DFT results

## bromine-modified amorphous InGaZnO4 (bare starting surface, 6.0 substitutions/nm², each replacing one O with 2 Br), 1.16 nm² surface cell
r²SCAN+rVV10 results
remark: a rebuilt layer, which a real surface needn't reach; from a provisional projection; one patch of a glass that a learned potential made
ICOHP before modification, averaged over the intact back bonds between O and lifted surface In bound to 3 added Br: -5.23 eV
mean ICOHP of unbroken In–O backbonds after surface modification (lifted surface In bound to 3 added Br): -4.52 eV

## hydroxylated monoclinic ZrO2(-111), with 4.5 bridging OH per nm², after adsorbing 1.5 HF per nm², 1.33 nm² cell
r²SCAN+rVV10 results
remark: a rebuilt layer, which a real surface needn't reach; from a provisional projection
initial mean ICOHP of intact Zr–O backbonds, surface Zr later bonded to 1 added F: -3.87 eV
mean ICOHP per intact Zr–O back bond in the modified surface, surface Zr carrying 1 added F: -3.88 eV

## HBr-dosed m-HfO2(-111), initially clean, at an uptake of 6.9 HBr nm⁻², 1.31 nm² surface cell
r²SCAN+rVV10 results
remark: a rebuilt layer, which a real surface needn't reach; from a provisional projection
initial mean ICOHP of intact Hf–O backbonds, surface Hf later bonded to 1 added Br: -4.30 eV
mean ICOHP per intact Hf–O back bond in the modified surface, surface Hf carrying 1 added Br: -4.49 eV